{"formula": "CuF₃", "sg": "R-3c", "case": "-1.2% equibiaxial strain in (10-10)", "xc": "PET-OMAD-S+D3(BJ) (machine-learned potential)", "remark": "without LO-TO splitting", "ω_max(Γ) [cm-1]": 576}
{"formula": "CsI₄K₂Tl", "sg": "P2/m", "xc": "LDA", "remark": "without LO-TO splitting", "ω_max(Γ) [cm-1]": 133}
{"formula": "hcp Fe", "sg": "P63/mmc", "case": "-0.75% biaxial strain in the (11-20) plane", "xc": "PBEsol", "remark": "without LO-TO splitting", "ω_max(Γ) [cm-1]": 355}
{"formula": "As₂K₃Na₆P", "sg": "Immm", "case": "(010) biaxial strain, ε∥ = +3%, ε⊥ = 0", "xc": "HSE06", "remark": "without LO-TO splitting", "ω_max(Γ) [cm-1]": 197}
{"formula": "Pt3TeS5", "sg": "Cm", "case": "+1.5% uniaxial strain along [010]", "xc": "r²SCAN+D3(BJ)", "remark": "without LO-TO splitting", "ω_max(Γ) [cm-1]": 360}
{"formula": "SSe₃TiW", "sg": "P3m1", "xc": "r²SCAN+rVV10", "remark": "without LO-TO splitting", "ω_max(Γ) [cm-1]": 391}
{"formula": "Au₂GeS₄Zn", "sg": "I-42m", "xc": "PBEsol", "remark": "without LO-TO splitting", "ω_max(Γ) [cm-1]": 345}
{"formula": "CsRbKP", "sg": "F-43m", "xc": "PBEsol", "remark": "without LO-TO splitting", "ω_max(Γ) [cm-1]": 116}
{"formula": "thortveitite-type O₇Sc₂Si₂", "case": "+1.5% equibiaxial strain in (100)", "xc": "r²SCAN", "remark": "without LO-TO splitting", "ω_max(Γ) [cm-1]": 1157}
{"formula": "AlAs₄BIn₂", "sg": "Amm2", "case": "+0.75% equibiaxial strain in (001)", "xc": "N12", "remark": "without LO-TO splitting", "ω_max(Γ) [cm-1]": 522}
{"formula": "Ba2Nb2Se2OF2", "sg": "I4/mmm", "xc": "MACE-MPA-0 (machine-learned potential)", "remark": "without LO-TO splitting", "ω_max(Γ) [cm-1]": 468}
{"formula": "CdHgTe₄Zn₂", "sg": "P3m1", "xc": "r²SCAN", "remark": "without LO-TO splitting", "ω_max(Γ) [cm-1]": 183}